{"compound": "orthorhombic GeVO₄", "space_group": "Cmmm", "method": "r2SCAN+U", "bulk modulus [GPa]": 262}